[HSE] SnSiS3 [R3c]: hole mass (harmonic mean over directions) = 0.378 m_e
[r²SCAN+D3(BJ)] Sn3S4Se2 [R3]: hole mass (harmonic mean over directions) = 1.172 m_e